First-principles data

Formula & Space group & Case & Method & Result \\
\hline
Ta2CSi & R-3m, #166 & - & PBE & average DOS within approximately ±0.2 eV of the Fermi level 0.661 states/eV per atom; mean Fermi speed 5.103 10⁵ m/s \\
Ni3Fe4 & Immm, #71 & -3.6% biaxial strain parallel to (001) & PBEsol & average DOS within approximately ±0.2 eV of the Fermi level 0.840 states/eV per atom; spin polarisation of the electronic states near the Fermi level -19.42 %; largest atomic spin magnetic moment 2.406 μB; E_strained − E_unstrained 40.37 meV per atom; avg. in-plane stress (+ = tension) -16.66 GPa \\